In3HfSc2 (110) surface in P4/mmm, tetragonal, 4.5 Å film / HSE12s / calculated bandgap energy: 0.00 eV
Nb2PtGa3 in P63/mmc, (10-10) surface, 4.5 Å film / HSE06 / calculated bandgap energy: 0.00 eV
Sn2Au3Pd4 in C2/m, monoclinic / HISS / calculated bandgap energy: 0.00 eV
In2GaAlSe6 in C2/c / HSE06 / calculated bandgap energy: 1.47 eV